First-principles data

crystal, case, method, remark, "E_HOMO − E_HOMO(polar Pca2_1 film), anion-aligned [eV]", conduction band minimum relative to that of the polar Pca21 film (aligned at the anions) [eV]
antipolar orthorhombic (Pbca) HfO2 with Ti on 6.25% of the cation sites, "clamped to the polar phase's (001) plane at -3% biaxial strain, in its own lowest orientation, one quasi-random Hf30Ti2O64 cell", HSE06 on r2SCAN+rVV10 geometries, not checked against measurements, -0.24, -0.20
antipolar orthorhombic (Pbca) Hf0.5Zr0.5O2 with Ga on 6.25% of the cation sites and compensating vacancies on 1.56% of the O sites, "clamped to the polar phase's (001) plane at -3% biaxial strain, in its own lowest orientation, one quasi-random Hf15Zr15Ga2O63 cell", HSE06 on r2SCAN+rVV10 geometries, not checked against measurements, -0.09, -0.21
tetragonal ZrO2 (P42/nmc), "film constrained in plane to the (001) net of the polar phase, biaxially strained by 0%, in its own energetically favored orientation", HSE06 on r2SCAN+rVV10 geometries, not checked against measurements, -0.19, 0.05
antipolar orthorhombic (Pbca) Hf0.5Zr0.5O2 with Y on 6.25% of the cation sites and compensating vacancies on 1.56% of the O sites, "clamped to the polar phase's (111) plane at +2% biaxial strain, in its own lowest orientation, one quasi-random Hf15Zr15Y2O63 cell", HSE06 on r2SCAN+rVV10 geometries, not checked against measurements, -0.07, 0.15
"Sc-doped m-ZrO2 (P21/c), 6.25 cat% Sc, with 1.56% compensating O vacancies", "epitaxially strained to the (001) plane of the polar phase at -1% biaxial strain, in its own lowest-energy orientation, single Zr30Sc2O63 SQS", HSE06 on r2SCAN+rVV10 geometries, not checked against measurements, -0.12, 0.00
polar orthorhombic Hf0.5Zr0.5O2 (space group 29) with cation-site Al at 6.25% and compensating O vacancies on 1.56% of the O sublattice, "epitaxially strained to the (111) plane of the polar phase at -2% biaxial strain, in its own lowest-energy orientation, single Hf15Zr15Al2O63 SQS", HSE06 on r2SCAN+rVV10 geometries, not checked against measurements; the polar phase is strongly distorted; the best-oriented polar phase is strongly distorted, 0.00, 0.00
"Ba-substituted Pbca HfO2 (antipolar orthorhombic), Ba/(all cations) = 3.12%, compensating O vacancy site fraction = 1.56%", "epitaxially strained to the (111) plane of the polar phase at -3% biaxial strain, in its own lowest-energy orientation, single Hf31BaO63 SQS", HSE06 on r2SCAN+rVV10 geometries, not checked against measurements, -0.06, 0.21
"Ca-doped m-HfO2 (P21/c), 3.12 cat% Ca, with 1.56% compensating O vacancies", "epitaxially strained to the (001) plane of the polar phase at +1% biaxial strain, in its own lowest-energy orientation, single Hf31CaO63 SQS", HSE06 on r2SCAN+rVV10 geometries, not checked against measurements, -0.04, 0.22
"Gd-substituted Pbca Hf0.5Zr0.5O2 (antipolar orthorhombic), Gd/(all cations) = 6.25%, compensating O vacancy site fraction = 1.56%", "epitaxially strained to the (111) plane of the polar phase at +3% biaxial strain, in its own lowest-energy orientation, single Hf15Zr15Gd2O63 SQS", HSE06 on r2SCAN+rVV10 geometries, not checked against measurements; 4f levels left out, -0.07, 0.43
tetragonal (P42/nmc) Hf0.5Zr0.5O2 with Ti on 6.25% of the cation sites, "clamped to the polar phase's (111) plane at 0% biaxial strain, in its own lowest orientation, one quasi-random Hf15Zr15Ti2O64 cell", HSE06 on r2SCAN+rVV10 geometries, not checked against measurements, -0.16, 0.34
"titanium-doped tetragonal-phase ZrO2 (P42/nmc), doping level 6.25% of cation sites", "epitaxially strained to the (111) plane of the polar phase at -3% biaxial strain, in its own lowest-energy orientation, single Zr30Ti2O64 SQS", HSE06 on r2SCAN+rVV10 geometries, "not checked against measurements; the tetragonal cell is distorted, and is tetragonal only on average", -0.16, 0.13
monoclinic P21/c ZrO2 doped with 6.25% Ge on the cation sites, "epitaxially strained to the (111) plane of the polar phase at +2% biaxial strain, in its own lowest-energy orientation, single Zr30Ge2O64 SQS", HSE06 on r2SCAN+rVV10 geometries, not checked against measurements; the polar phase is strongly distorted, 0.08, -0.30
magnesium-doped tetragonal Hf0.5Zr0.5O2 (space group P42/nmc) with Mg on 3.12% of its cation sites and compensating vacancies on 1.56% of its O sites, "epitaxially strained to the (111) plane of the polar phase at 0% biaxial strain, in its own lowest-energy orientation, single Zr16Hf15MgO63 SQS", HSE06 on r2SCAN+rVV10 geometries, not checked against measurements, -0.11, 0.41
monoclinic (P21/c) Hf0.5Zr0.5O2 with Ce on 6.25% of the cation sites, "clamped to the polar phase's (001) plane at -1% biaxial strain, in its own lowest orientation, one quasi-random Hf15Zr15Ce2O64 cell", HSE06 on r2SCAN+rVV10 geometries, not checked against measurements, -0.09, 0.09
polar orthorhombic (Pca21) HfO2 with Mg on 3.12% of the cation sites and compensating vacancies on 1.56% of the O sites, "clamped to the polar phase's (111) plane at 0% biaxial strain, in its own lowest orientation, one quasi-random Hf31MgO63 cell", HSE06 on r2SCAN+rVV10 geometries, not checked against measurements, 0.00, 0.00
tetragonal HfO2 (P42/nmc), "film constrained in plane to the (011) net of the polar phase, biaxially strained by -3%, in its own energetically favored orientation", HSE06 on r2SCAN+rVV10 geometries, "not checked against measurements; the tetragonal cell is distorted, and is tetragonal only on average", -0.25, 0.01
"Mg-doped m-ZrO2 (P21/c), 3.12 cat% Mg, with 1.56% compensating O vacancies", "epitaxially strained to the (001) plane of the polar phase at -1% biaxial strain, in its own lowest-energy orientation, single Zr31MgO63 SQS", HSE06 on r2SCAN+rVV10 geometries, not checked against measurements, -0.11, -0.06
"Sr-substituted Pbca HfO2 (antipolar orthorhombic), Sr/(all cations) = 3.12%, compensating O vacancy site fraction = 1.56%", "epitaxially strained to the (111) plane of the polar phase at 0% biaxial strain, in its own lowest-energy orientation, single Hf31SrO63 SQS", HSE06 on r2SCAN+rVV10 geometries, not checked against measurements, -0.08, 0.55
"Si-substituted Pca2₁ HfO2, 6.25% of cation sites", "epitaxially strained to the (001) plane of the polar phase at 0% biaxial strain, in its own lowest-energy orientation, single Hf30Si2O64 SQS", HSE06 on r2SCAN+rVV10 geometries, not checked against measurements, 0.00, 0.00
polar orthorhombic ZrO2 (space group 29) with cation-site Al at 6.25% and compensating O vacancies on 1.56% of the O sublattice, "epitaxially strained to the (001) plane of the polar phase at 0% biaxial strain, in its own lowest-energy orientation, single Zr30Al2O63 SQS", HSE06 on r2SCAN+rVV10 geometries, not checked against measurements, 0.00, 0.00
monoclinic P21/c ZrO2 doped with 6.25% Si on the cation sites, "epitaxially strained to the (111) plane of the polar phase at +1% biaxial strain, in its own lowest-energy orientation, single Zr30Si2O64 SQS", HSE06 on r2SCAN+rVV10 geometries, not checked against measurements; the polar phase is strongly distorted; the monoclinic phase is strongly distorted, -0.19, 0.10
"Gd-doped m-ZrO2 (P21/c), 6.25 cat% Gd, with 1.56% compensating O vacancies", "epitaxially strained to the (001) plane of the polar phase at -1% biaxial strain, in its own lowest-energy orientation, single Zr30Gd2O63 SQS", HSE06 on r2SCAN+rVV10 geometries, not checked against measurements; 4f levels left out, -0.11, 0.05
monoclinic P21/c HfO2 doped with 6.25% Ce on the cation sites, "epitaxially strained to the (111) plane of the polar phase at 0% biaxial strain, in its own lowest-energy orientation, single Hf30Ce2O64 SQS", HSE06 on r2SCAN+rVV10 geometries, not checked against measurements; the monoclinic phase is strongly distorted, -0.20, -0.05
monoclinic P21/c ZrO2 doped with 6.25% Ce on the cation sites, "epitaxially strained to the (001) plane of the polar phase at +1% biaxial strain, in its own lowest-energy orientation, single Zr30Ce2O64 SQS", HSE06 on r2SCAN+rVV10 geometries, not checked against measurements, -0.08, 0.11
"germanium-doped tetragonal-phase Hf0.5Zr0.5O2 (P42/nmc), doping level 6.25% of cation sites", "epitaxially strained to the (111) plane of the polar phase at 0% biaxial strain, in its own lowest-energy orientation, single Hf15Zr15Ge2O64 SQS", HSE06 on r2SCAN+rVV10 geometries, not checked against measurements, -0.10, 0.31
"Ca-doped m-Hf0.5Zr0.5O2 (P21/c), 3.12 cat% Ca, with 1.56% compensating O vacancies", "epitaxially strained to the (001) plane of the polar phase at -1% biaxial strain, in its own lowest-energy orientation, single Zr16Hf15CaO63 SQS", HSE06 on r2SCAN+rVV10 geometries, not checked against measurements, -0.08, 0.13
tetragonal (P42/nmc) Hf0.5Zr0.5O2 with Si on 6.25% of the cation sites, "clamped to the polar phase's (001) plane at -2% biaxial strain, in its own lowest orientation, one quasi-random Hf15Zr15Si2O64 cell", HSE06 on r2SCAN+rVV10 geometries, "not checked against measurements; the tetragonal cell is distorted, and is tetragonal only on average", -0.19, 0.01
antipolar orthorhombic (Pbca) Hf0.5Zr0.5O2, "clamped to the polar phase's (001) plane at -2% biaxial strain, in its own lowest orientation, one quasi-random Hf16Zr16O64 cell", HSE06 on r2SCAN+rVV10 geometries, not checked against measurements, -0.15, -0.25
polar orthorhombic ZrO2 (space group 29) with cation-site Ba at 3.12% and compensating O vacancies on 1.56% of the O sublattice, "epitaxially strained to the (111) plane of the polar phase at +2% biaxial strain, in its own lowest-energy orientation, single Zr31BaO63 SQS", HSE06 on r2SCAN+rVV10 geometries, not checked against measurements, 0.00, 0.00
antipolar orthorhombic (Pbca) HfO2 with Al on 6.25% of the cation sites and compensating vacancies on 1.56% of the O sites, "clamped to the polar phase's (001) plane at -1% biaxial strain, in its own lowest orientation, one quasi-random Hf30Al2O63 cell", HSE06 on r2SCAN+rVV10 geometries, not checked against measurements, 0.05, -0.04
monoclinic (P21/c) ZrO2 with Ca on 3.12% of the cation sites and compensating vacancies on 1.56% of the O sites, "clamped to the polar phase's (001) plane at +3% biaxial strain, in its own lowest orientation, one quasi-random Zr31CaO63 cell", HSE06 on r2SCAN+rVV10 geometries, not checked against measurements, 0.01, 0.26
scandium-doped tetragonal HfO2 (space group P42/nmc) with Sc on 6.25% of its cation sites and compensating vacancies on 1.56% of its O sites, "epitaxially strained to the (001) plane of the polar phase at -3% biaxial strain, in its own lowest-energy orientation, single Hf30Sc2O63 SQS", HSE06 on r2SCAN+rVV10 geometries, not checked against measurements, -0.08, 0.60